Task: estimate the harmonic transition-state theory on optB88-vdW//rev-vdW-DF2 result for the reaction Mo(CH2CHCH2)Cp(CO)2* → Mo(CH2CHCH)Cp(CO)2* + H* on Mo(110) precovered with 1.7 (Cp) per nm² (surface cell area 1.75 nm²) (remark: the same calculation in rev-vdW-DF2 missed its lab check on clean surfaces' barriers; no saddle, as the path falls straight to the products; may be too fast, as any rise to the separated fragments isn't counted).
Answer: log10 γ (reaction probability per gas-phase collision with the surface, no blocking by the layer, 300 °C) 0.0

Q: What does harmonic transition-state theory on optB88-vdW//rev-vdW-DF2 give for the reaction Ru(dmpd)2* → Ru(CH3C(CH)CHC(CH2)CH3)(dmpd)* + H* on Ru(0001) precovered with 5.0 H per nm² (1.59 nm² cell, dmpd: 2,4-dimethylpentadienyl) (remark: the same calculation in rev-vdW-DF2 missed its lab check on clean surfaces' barriers; the search may have missed a lower arrangement of the layer; the barrier may be too low, as DFT didn't follow the whole path; any barrier to entering the layer is left out; no saddle, as the path falls straight to the products; may be too fast, as any rise to the separated fragments isn't counted)?
A: The log10 γ (reaction probability per gas-phase collision with the surface, no blocking by the layer, 300 °C) is 0.0.

Task: estimate the harmonic transition-state theory on r²SCAN+rVV10//rev-vdW-DF2 result for the reaction Rh(acac)3* → Rh(acac)2* + acac* on Rh(111) precovered with 5.1 O per nm² (1.57 nm² cell, acac: acetylacetonate) (remark: the same calculation in rev-vdW-DF2 missed its lab check on clean surfaces' barriers; the energy of spin polarization is rev-vdW-DF2's; any barrier to entering the layer is left out; DFT didn't follow the whole path; the slab's lower magnetic state isn't used; may be too fast, as any rise to the separated fragments isn't counted).
Answer: log10 γ (reaction probability per gas-phase collision with the surface, no blocking by the layer, 300 °C) -0.1